Computed values

Calculations on CsKAgF5 in Pmmm, #47 with DFT (r2SCAN) yield an average bond length from K to its 10 closest atoms of 2.948 angstrom.